DFT results

crystal & symmetry & system & theory & remark & result \\
\hline
ordered Sn$_{0.25}$Si$_{0.25}$Ge$_{0.5}$ & P3m1, no. 156 & neutral Ge vacancy (next to 1 Si and 3 Sn), 32-atom cell & LDA & - & density of states within about 0.4 eV of the Fermi level 0.236 states/eV per atom \\
AlB2-type VB2 & P6/mmm & Cr substituting for V, 1 in 8 & SCAN & - & density of states within about 0.4 eV of the Fermi level 0.371 states/eV per atom \\
Sc$_{5}$Ga$_{3}$ & C2/m, no. 12 & Lu dopant on a Sc site (site 3 of 4), 1 in 20 & HSE06 & - & density of states within about 0.4 eV of the Fermi level 0.542 states/eV per atom \\
ScTaCr4 & F-43m & Hf substituting for Sc, 1 in 4 & r²SCAN+SOC & - & density of states within about 0.4 eV of the Fermi level 0.571 states/eV per atom \\
Cr3Si-type Mo$_{3}$Pt & - & Ga dopant on a Pt site, 1 in 8 & r2SCAN & - & density of states within about 0.4 eV of the Fermi level 0.910 states/eV per atom \\
Y2Co4GaGe3 & P-4m2 & Si substituting for Ga, 1 in 4 & r2SCAN & - & density of states within about 0.4 eV of the Fermi level 0.722 states/eV per atom \\
NbNi$_{2}$Al & P6$_{3}$/mmc, no. 194 & - & r2SCAN & - & density of states within about 0.4 eV of the Fermi level 0.523 states/eV per atom \\
Sc$_{3}$Zr$_{3}$MnBi$_{2}$ & P-62m, no. 189 & - & PBEsol & - & density of states within about 0.4 eV of the Fermi level 1.104 states/eV per atom; spin polarisation near the Fermi level 3.42 %; largest spin moment on one atom 0.941 μB \\
MgPt$_{7}$Ge$_{2}$Bi$_{2}$ & Fmmm, no. 69 & - & SCAN & - & density of states within about 0.4 eV of the Fermi level 0.520 states/eV per atom \\
Rb$_{2}$NbCl$_{6}$ & Fm-3m, no. 225 & - & r²SCAN+SOC & - & density of states within about 0.4 eV of the Fermi level 0.786 states/eV per atom \\
Sr$_{4}$Au$_{3}$Bi & I4/mmm, no. 139 & Ag dopant on an Au site (site 1 of 2), 1 in 15 & PBEsol & - & density of states within about 0.4 eV of the Fermi level 0.490 states/eV per atom \\
CdI2-type titanium ditelluride & - & In dopant on a Ti site, 1 in 9 & rVV10 & - & density of states within about 0.4 eV of the Fermi level 0.578 states/eV per atom \\
Ba2F5 & Ibam & Cl substituting for F (site 2 of 3), 5% Cl & r²SCAN+SOC & doubtful: the cell isn't fully relaxed & density of states within about 0.4 eV of the Fermi level 0.253 states/eV per atom \\
V$_{2}$Mo$_{7}$ & P-3m1, no. 164 & - & optB88-vdW & - & density of states within about 0.4 eV of the Fermi level 0.611 states/eV per atom \\
HfNiGe$_{2}$ & P4/nmm, no. 129 & neutral Ge interstitial, 32-atom cell & PBEsol & - & density of states within about 0.4 eV of the Fermi level 0.561 states/eV per atom \\
GeSiC & I-4m2, no. 119 & - & GFN1-xTB (tight binding) & - & density of states within about 0.4 eV of the Fermi level 0.083 states/eV per atom \\
ZrZn$_{3}$ & P6$_{3}$/mmc, no. 194 & - & mBEEF & - & density of states within about 0.4 eV of the Fermi level 0.386 states/eV per atom \\
Ti$_{2}$Ta$_{3}$NbMn$_{6}$ & I4mm, no. 107 & - & GAM & - & density of states within about 0.4 eV of the Fermi level 0.658 states/eV per atom; spin polarisation near the Fermi level -35.47 % \\
Zr2Ta3Ir & P63/mmc & neutral Ta-on-Ir antisite, 36-atom cell & OFR2 & doubtful: the average over energy may be far from the value at the Fermi level itself, and can even change the other way & density of states within about 0.4 eV of the Fermi level 0.786 states/eV per atom \\
V$_{6}$MoAl & Pm-3, no. 200 & Ge dopant on an Al site, 1 in 4 & BEEF-vdW & - & density of states within about 0.4 eV of the Fermi level 1.100 states/eV per atom \\
MoSi$_{7}$C$_{8}$ & P3m1, no. 156 & Ge dopant on a Si site (site 3 of 7), 14.3% Ge & HSE03 & - & density of states within about 0.4 eV of the Fermi level 0.090 states/eV per atom \\
Hf$_{3}$Co$_{2}$Ga$_{4}$ & P3, no. 143 & neutral Co vacancy (next to 3 Ga and 6 Hf), 27-atom cell & r2SCAN & - & density of states within about 0.4 eV of the Fermi level 0.444 states/eV per atom \\
ScMnPd$_{6}$ & P4/mmm, no. 123 & - & r2SCAN & - & density of states within about 0.4 eV of the Fermi level 0.747 states/eV per atom; spin polarisation near the Fermi level -6.51 %; largest spin moment on one atom 4.178 μB \\
Ca$_{2}$Au$_{4}$AgGa$_{3}$ & P-4m2, no. 115 & - & PBEsol & - & density of states within about 0.4 eV of the Fermi level 0.403 states/eV per atom \\
Ru$_{2}$CoAl$_{3}$ & P4/mmm, no. 123 & neutral Al vacancy (8-fold site), 24-atom cell & MS0 & - & density of states within about 0.4 eV of the Fermi level 0.753 states/eV per atom \\
Ti2CuAl3 & P3m1 & neutral Al-on-Ti antisite (next to 3 Al, 3 Cu and 6 Ti), 24-atom cell & r²SCAN+rVV10 & - & density of states within about 0.4 eV of the Fermi level 0.655 states/eV per atom \\
CsK$_{3}$Mg$_{2}$Pb$_{2}$ & Pm, no. 6 & Sc dopant on a Mg site, 1 in 8 & PBEsol & - & density of states within about 0.4 eV of the Fermi level 0.403 states/eV per atom \\
V2Co2PtNi3 & I4mm & - & PBEsol & - & density of states within about 0.4 eV of the Fermi level 1.213 states/eV per atom; spin polarisation near the Fermi level -35.26 %; largest spin moment on one atom 1.702 μB \\
Nb4VRu3 & Cmmm & - & MS-PBEl & - & density of states within about 0.4 eV of the Fermi level 0.791 states/eV per atom \\
Y$_{8}$GaGe$_{3}$Te$_{4}$ & R-3m, no. 166 & - & WC & - & density of states within about 0.4 eV of the Fermi level 0.448 states/eV per atom \\
La$_{3}$PdAl$_{3}$Si$_{2}$ & P31m, no. 157 & neutral Al on the Si site, 27-atom cell & HISS & - & density of states within about 0.4 eV of the Fermi level 0.357 states/eV per atom \\
Sr$_{3}$Cr$_{2}$O$_{8}$ & R-3m, no. 166 & neutral N in an interstitial position, 26-atom cell & PBEsol & - & density of states within about 0.4 eV of the Fermi level 0.320 states/eV per atom; spin polarisation near the Fermi level 43.86 %; net spin moment of the cell 1 μB \\